Calculated properties

| formula | case | functional | shortest N_ads–Rh_surf bond distance [Å] |
|---|---|---|---|
| pyridine adsorbed on the clean Rh(111) surface | molecularly adsorbed at 1.01 per nm² | vdW-DF2 | 2.21 |